When RhBr3 [C2/m] is calculated with r2SCAN+D3(BJ), the volume is 26.1 Å^3/atom.

When CeFeGe3 [I4mm] is calculated with GGA-PBEsol, the volume is 17.6 Å^3/atom.